Relaxed structures from a DFT study of interstitial O near the interface of amorphous Al2O3 on amorphous In3GaZn2O8

They can include metastable forms and reference structures, such as a clean host or a free molecule. Learned potentials proposed many of the starting structures, and made any amorphous part.

A periodic cell (Al52Ga10In30O159Zn20, charge +2), relaxed in HSE06:
271
Lattice="11 0 0 0 11 0 0 0 26.1985" pbc="T T T"
O 0.304 10.046 0.218
O 7.53 9.458 0.283
In 8.243 3.529 0.381
O 5.427 7.13 0.371
In 2.547 3.75 0.643
Zn 6.911 0.23 0.806
Zn 3.595 0.348 0.771
O 9.183 5.203 0.982
Ga 5.701 5.298 0.985
O 6.026 3.264 1.126
In 3.434 7.46 1.101
O 1.302 7.708 1.135
In 9.388 9.096 1.085
O 3.84 5.22 1.401
In 0.064 6.017 1.401
Zn 0.048 2.427 1.617
O 9.181 2.268 1.703
O 3.263 9.671 1.737
O 3.301 2.052 1.915
Zn 1.328 9.715 1.949
O 1.023 3.998 2.262
O 5.841 0.156 2.433
O 9.455 7.489 2.399
O 0.862 0.803 2.559
O 8.85 10.51 2.579
In 5.367 2.163 2.748
O 6.492 5.748 2.678
Zn 8.433 5.741 2.698
O 3.929 7.269 3.138
Zn 4.115 5.174 3.396
Ga 10.325 0.103 3.486
Ga 2.344 1.544 3.466
Zn 8.874 2.722 3.533
O 0.558 6.513 3.612
O 0.237 9.447 3.626
In 4.247 9.455 3.573
O 7.159 1.974 3.941
O 9.419 4.518 3.994
Ga 10.19 7.742 4.108
In 7.247 10.714 4.14
O 4.725 3.515 4.174
O 6.122 8.95 4.183
O 3.483 0.332 4.294
In 0.631 4.449 4.302
Zn 2.31 7.101 4.268
In 6.4 6.92 4.547
O 10.034 1.484 4.614
O 2.657 5.272 4.815
O 1.758 2.585 4.873
O 8.513 7.149 4.99
O 2.93 8.682 5.224
Zn 1.177 9.489 5.365
In 6.308 2.885 5.609
O 6.834 4.998 5.648
O 8.78 10.178 5.602
O 10.804 8.122 5.898
Zn 4.318 0.512 6.024
O 6.335 0.512 5.992
In 8.932 5.015 6.023
In 3.119 3.869 6.17
O 0.068 4.855 6.282
O 5.193 6.967 6.27
In 9.133 1.054 6.468
Zn 1.151 1.588 6.504
O 4.511 2.392 6.603
O 8.121 2.965 6.742
In 8.822 8.413 6.811
O 1.179 10.651 6.853
Zn 0.342 6.582 7.04
In 3.861 8.232 7.102
Zn 5.855 5.474 7.289
O 10.602 1.93 7.546
O 9.314 6.447 7.632
O 4.313 10.276 7.583
O 2.108 2.853 7.725
O 1.741 7.762 7.874
O 7.175 8.781 8.035
In 6.424 10.783 7.999
O 4.16 4.722 8.059
Ga 0.879 9.468 8.191
O 8.334 0.579 8.394
In 3.997 2.555 8.676
In 7.785 2.787 8.829
O 10.141 9.19 8.836
O 5.948 1.733 8.941
O 6.81 4.832 8.914
In 0.371 3.035 9.059
Zn 8.613 5.613 9.229
O 4.337 7.998 9.208
O 9.449 3.87 9.698
In 3.877 10.113 9.736
Zn 2.22 7.528 9.817
O 1.767 9.685 9.804
O 3.235 1.091 9.948
In 6.517 8.133 9.894
In 4.774 5.247 10.004
In 9.294 0.094 10.137
O 5.971 10.155 10.218
O 10.837 1.394 10.422
O 1.759 3.761 10.408
Ga 10.103 8.065 10.354
O 8.467 7.178 10.458
Zn 1.491 0.482 10.635
O 4.579 3.305 10.7
O 0.493 6.955 10.696
O 7.989 1.706 10.886
Zn 5.989 1.85 10.948
O 3.154 6.324 11.059
O 5.961 6.483 11.172
Ga 2.961 2.804 11.544
O 9.803 9.526 11.546
In 9.321 2.963 11.806
In 1.39 5.33 11.85
O 3.618 9.495 11.904
Zn 7.823 6.331 12.173
O 2.149 1.297 12.315
In 4.416 7.489 12.265
Zn 5.49 10.362 12.288
O 10.828 4.072 12.514
O 5.38 1.201 12.636
O 6.166 8.606 12.597
O 7.962 4.47 12.69
O 2.861 4.114 12.848
O 10.123 1.444 13.324
Ga 9.873 8.956 13.3
Ga 0.939 1.458 13.635
O 8.584 7.625 13.558
In 2.419 9.506 13.565
O 0.57 8.422 13.842
O 3.419 7.702 14.043
O 0.922 5.69 14.111
Al 0.051 4.2 14.234
Ga 5.917 1.727 14.297
O 5.598 3.633 14.289
Al 7.331 4.046 14.264
Zn 3.791 4.246 14.436
In 7.013 8.686 14.452
O 7.68 2.29 14.6
O 1.402 10.944 14.618
O 6.127 10.535 14.687
O 1.059 2.872 14.786
O 9.392 9.951 14.833
Al 0.721 7.107 15.024
In 9.293 1.144 15.196
O 9.625 4.342 15.269
O 7.288 5.544 15.338
O 3.421 9.688 15.704
Al 3.714 7.639 15.838
O 4.928 1.442 15.903
O 4.092 5.81 15.889
Al 8.968 5.835 15.95
O 10.1 7.262 15.917
O 5.7 7.721 15.881
Al 4.957 10.666 15.967
O 1.979 7.014 16.234
O 3.051 3.589 16.328
Al 9.922 9.025 16.269
Al 1.914 10.573 16.325
Al 5.805 5.791 16.395
Al 1.316 2.678 16.578
O 10.495 2.031 16.709
Al 2.423 5.276 16.73
O 7.949 8.81 16.757
O 8.102 0.172 16.907
O 2.157 1.178 16.917
O 0.444 9.656 16.917
Al 4.514 2.805 17.009
O 0.726 4.373 17.052
O 5.742 4.12 17.227
Al 9.829 3.593 17.278
O 8.587 9.95 17.381
O 5.403 9.875 17.453
O 8.838 5.109 17.554
Al 6.279 8.265 17.572
O 8.033 2.737 17.693
O 6.604 6.454 17.905
O 3.976 7.769 17.906
Al 7.287 4.29 18.103
O 2.6 10.245 18.189
Al 7.874 1.195 18.463
O 4.201 2.018 18.532
O 2.612 5.359 18.482
Al 4.07 9.423 18.508
Al 0.911 9.595 18.724
Al 2.533 1.145 18.802
O 1.439 2.616 18.782
O 10.159 3.481 19.103
Al 1.153 4.41 19.079
Al 2.864 6.97 19.087
O 6.45 0.581 19.226
O 1.442 7.981 19.218
O 6.75 8.533 19.263
O 10.245 9.082 19.305
O 9.329 0.861 19.392
O 0.045 5.748 19.419
O 0.821 0.251 19.507
Al 10.868 1.873 19.499
Al 7.201 6.816 19.657
O 7.502 4.659 19.821
Al 9.43 5.022 19.901
Al 10.687 7.414 19.911
Al 5.045 1.49 20.049
O 8.918 6.796 19.951
O 4.509 9.472 20.179
Al 9.467 10.319 20.275
Al 6.312 9.946 20.376
O 3.313 0.861 20.481
O 3.547 6.752 20.695
O 1.831 4.326 20.905
O 6.019 6.329 20.89
O 5.904 2.82 20.983
O 7.956 10.16 21.059
O 0.412 1.93 21.237
Al 6.193 4.584 21.293
Al 0.925 0.225 21.451
O 5.58 0.367 21.462
O 1.968 9.811 21.5
O 9.826 4.646 21.596
O 0.117 7.419 21.625
Al 3.721 10.363 21.563
Al 2.93 5.465 21.709
O 10.379 10.448 21.739
Al 4.957 7.496 21.77
O 6.179 8.786 22.009
Al 1.325 3.11 22.082
Al 6.521 1.682 22.311
O 4.345 4.545 22.279
Al 1.65 8.176 22.391
Al 0.08 5.768 22.517
O 3.567 8.464 22.595
O 8.164 2.312 22.695
Al 7.561 9.601 22.681
O 7.179 4.84 22.814
O 1.87 6.335 22.815
O 2.687 2.406 23.017
Al 8.829 4.124 22.979
O 0.599 4.071 23.323
O 3.93 10.943 23.328
O 0.966 0.414 23.42
Al 10.442 10.034 23.436
Al 4.104 3.32 23.512
O 8.975 8.922 23.488
O 7.06 0.109 23.591
O 5.091 6.743 23.558
O 5.542 2.302 23.698
O 9.757 5.892 23.733
Al 2.583 0.856 23.893
O 0.708 8.811 23.865
Al 6.485 5.821 24.128
Al 4.098 8.077 24.224
Al 8.515 1.507 24.26
Al 5.399 10.922 24.333
Al 9.205 7.386 24.408
O 9.808 0.336 24.588
O 9.327 3.374 24.608
O 7.49 7.14 24.8
O 5.359 9.203 24.827
Al 0.056 3.834 24.963
O 3.962 3.369 25.29
O 2.778 8.029 25.342
Al 0.485 0.595 25.393
O 6.416 4.656 25.462
O 2.297 0.58 25.565
O 7.432 1.825 25.643
Al 5.666 2.627 25.585
Al 0.963 8.394 25.62
O 10.213 7.754 25.797
Al 6.509 8.253 25.789
O 5.174 0.805 25.864
O 0.448 2.325 25.858
O 0.987 4.94 25.967

A periodic cell (Al52Ga10In30O158Zn20), relaxed in r2SCAN:
270
Lattice="11 0 0 0 11 0 0 0 26.1985" pbc="T T T"
O 7.541 9.471 0.24
O 0.337 10.066 0.195
In 8.25 3.524 0.382
In 2.56 3.745 0.629
O 5.545 7.16 0.616
Zn 6.931 0.236 0.8
Zn 3.6 0.339 0.765
O 9.222 5.191 1.007
Ga 5.735 5.272 1.038
O 5.98 3.196 1.139
In 3.468 7.455 1.099
In 9.395 9.098 1.078
O 1.312 7.731 1.152
O 3.857 5.215 1.412
In 0.093 6.023 1.41
Zn 0.051 2.423 1.61
O 9.182 2.247 1.708
O 3.273 9.675 1.737
O 3.296 2.033 1.913
Zn 1.336 9.709 1.953
O 1.038 3.987 2.255
O 5.858 0.114 2.427
O 9.445 7.494 2.421
O 0.865 0.797 2.558
O 8.863 10.509 2.581
Zn 8.462 5.723 2.72
In 5.347 2.125 2.786
O 6.526 5.632 2.754
O 3.927 7.261 3.163
Zn 4.133 5.179 3.415
Ga 10.339 0.093 3.504
Ga 2.346 1.536 3.476
Zn 8.871 2.717 3.538
O 0.567 6.511 3.622
O 0.258 9.441 3.645
In 4.277 9.444 3.578
O 7.164 1.957 3.952
O 9.442 4.497 4.016
Ga 10.193 7.736 4.138
O 4.717 3.514 4.204
O 6.154 8.918 4.205
In 7.27 10.694 4.161
O 3.535 0.351 4.288
In 0.65 4.433 4.31
Zn 2.309 7.116 4.296
O 10.036 1.485 4.619
In 6.428 6.881 4.578
O 2.664 5.281 4.817
O 1.767 2.571 4.892
O 8.544 7.125 5.033
O 2.951 8.695 5.249
Zn 1.191 9.487 5.394
In 6.315 2.861 5.645
O 8.823 10.146 5.613
O 6.856 4.979 5.685
O 10.846 8.1 5.921
O 6.343 0.482 6.006
Zn 4.316 0.482 6.054
In 8.963 4.982 6.068
In 3.139 3.89 6.198
O 0.115 4.842 6.304
O 5.19 6.931 6.287
In 9.174 1.029 6.498
Zn 1.182 1.595 6.548
O 4.501 2.364 6.615
O 8.141 2.94 6.759
In 8.865 8.398 6.892
O 1.173 10.654 6.884
Zn 0.387 6.563 7.074
In 3.89 8.215 7.155
Zn 5.887 5.473 7.333
O 10.62 1.982 7.551
O 4.311 10.264 7.606
O 9.365 6.411 7.673
O 2.116 2.867 7.756
O 1.783 7.742 7.904
In 6.442 10.744 8.031
O 4.171 4.728 8.069
O 7.193 8.734 8.109
Ga 0.914 9.454 8.229
O 8.37 0.545 8.41
In 4.004 2.549 8.702
O 10.165 9.125 8.813
O 5.961 1.727 8.918
In 7.808 2.769 8.869
O 6.827 4.809 8.932
In 0.381 3.046 9.123
Zn 8.622 5.596 9.268
O 4.385 7.993 9.28
O 9.453 3.861 9.749
In 3.922 10.095 9.818
O 3.239 1.061 9.944
Zn 2.246 7.502 9.863
O 1.784 9.652 9.855
In 4.781 5.242 10.043
In 6.585 8.187 10.075
In 9.278 0.071 10.203
O 6.027 10.246 10.224
O 10.85 1.367 10.428
Ga 10.127 8.031 10.371
O 1.784 3.792 10.455
O 8.494 7.143 10.483
Zn 1.507 0.474 10.651
O 4.594 3.274 10.711
O 0.513 6.914 10.698
Zn 5.968 1.697 10.919
O 7.974 1.676 10.897
O 3.17 6.325 11.111
O 6.005 6.413 11.236
O 9.82 9.494 11.54
Ga 2.981 2.827 11.592
In 9.282 2.921 11.902
In 1.381 5.345 11.967
O 3.693 9.522 11.955
Zn 7.874 6.235 12.209
O 2.138 1.326 12.32
In 4.485 7.477 12.312
O 6.281 8.616 12.512
O 10.837 4.026 12.56
Zn 5.494 10.374 12.573
O 5.332 1.262 12.665
O 8.011 4.423 12.783
O 2.916 4.142 12.891
O 10.053 1.383 13.333
Ga 9.872 8.902 13.317
O 8.645 7.509 13.503
In 2.375 9.477 13.54
Ga 0.87 1.482 13.604
O 0.578 8.37 13.781
O 3.401 7.672 14.021
O 0.815 5.691 14.197
Ga 5.921 1.926 14.258
Al 10.921 4.202 14.312
O 5.741 3.79 14.41
Zn 3.906 4.349 14.419
Al 7.641 4.102 14.497
In 7.116 8.591 14.487
O 1.317 10.94 14.549
O 7.693 2.243 14.621
O 6.053 10.383 14.608
O 9.21 9.871 14.748
O 0.999 2.875 14.77
Al 0.608 7.151 15.099
In 9.257 1.052 15.285
O 9.428 4.164 15.284
O 7.309 5.679 15.439
O 3.348 9.707 15.659
O 4.937 1.441 15.815
Al 3.682 7.642 15.827
O 4.044 5.791 15.872
O 5.583 7.722 15.857
Al 4.915 10.652 15.887
O 10.149 7.396 16.053
O 1.955 7.035 16.218
Al 1.822 10.592 16.247
O 3.022 3.576 16.289
Al 5.756 5.801 16.394
Al 8.666 6.466 16.375
Al 9.539 9.315 16.49
Al 1.292 2.671 16.552
Al 2.358 5.262 16.636
O 8.001 8.235 16.625
O 2.173 1.174 16.849
O 10.522 2.042 16.761
Al 4.509 2.813 16.918
O 0.321 9.795 16.881
O 0.665 4.397 16.952
O 8.62 10.878 17.006
Al 9.788 3.658 17.131
O 5.727 4.115 17.228
O 5.39 9.874 17.396
Al 6.395 8.305 17.458
O 8.05 2.698 17.645
O 8.795 5.162 17.624
O 3.849 7.782 17.846
O 6.506 6.473 17.921
Al 7.267 4.211 18.112
Al 8.036 1.026 18.242
O 2.591 10.261 18.183
O 4.239 2.005 18.436
O 2.522 5.348 18.398
Al 4.054 9.398 18.448
Al 0.821 9.664 18.62
Al 2.554 1.152 18.713
O 1.458 2.627 18.716
Al 2.674 6.991 18.924
O 10.201 3.546 19.045
Al 1.064 4.419 19.011
O 6.541 0.565 19.122
O 1.31 8.056 19.144
O 6.758 8.578 19.205
O 10.119 9.152 19.205
Al 10.869 1.907 19.435
O 0.018 5.816 19.387
O 0.81 0.26 19.496
O 9.325 0.955 19.468
Al 7.141 6.824 19.616
O 7.436 4.7 19.819
Al 9.398 5.064 19.814
Al 5.131 1.539 19.921
O 8.863 6.838 19.923
Al 10.618 7.486 19.857
O 4.51 9.376 20.182
Al 6.393 10.02 20.266
Al 9.469 10.39 20.265
O 3.364 0.904 20.384
O 3.403 6.822 20.522
O 1.8 4.352 20.849
O 5.905 6.411 20.838
O 5.894 2.844 20.948
O 7.973 10.173 21.07
O 0.444 1.945 21.198
Al 6.112 4.652 21.279
Al 4.805 7.783 21.311
Al 0.946 0.236 21.413
O 5.583 0.38 21.353
O 9.784 4.685 21.537
O 2.066 9.865 21.532
Al 3.784 10.523 21.483
Al 2.905 5.526 21.6
O 0.092 7.484 21.578
O 10.424 10.421 21.715
Al 1.346 3.133 22.041
O 6.142 8.787 21.996
O 4.326 4.603 22.174
Al 6.494 1.702 22.288
Al 0.05 5.789 22.443
Al 1.661 8.184 22.359
O 3.582 8.277 22.585
O 8.155 2.305 22.67
O 1.825 6.326 22.748
Al 7.529 9.578 22.662
O 7.15 4.865 22.798
Al 8.804 4.123 22.919
O 2.729 2.448 22.983
O 0.573 4.063 23.28
O 3.966 10.949 23.282
O 0.992 0.451 23.416
Al 10.435 10.024 23.414
Al 4.118 3.427 23.487
O 8.962 8.922 23.476
O 6.999 0.094 23.555
O 5.563 2.409 23.667
O 9.767 5.904 23.708
O 0.72 8.821 23.847
Al 2.625 0.891 23.863
O 4.965 6.433 24.077
Al 8.532 1.533 24.246
Al 6.519 5.762 24.211
Al 4.099 7.901 24.209
Al 5.388 10.803 24.345
Al 9.211 7.388 24.401
O 9.812 0.339 24.556
O 9.315 3.379 24.576
O 7.514 7.12 24.827
O 5.335 9.1 24.823
Al 0.05 3.854 24.929
Al 0.512 0.612 25.348
O 3.981 3.396 25.278
O 2.775 8.031 25.347
O 2.333 0.627 25.543
O 7.441 1.793 25.639
Al 5.666 2.596 25.573
O 6.564 4.606 25.558
Al 0.983 8.405 25.612
O 5.168 0.771 25.823
O 0.435 2.339 25.843
O 10.23 7.757 25.79
Al 6.51 8.211 25.82
O 0.995 4.953 25.943
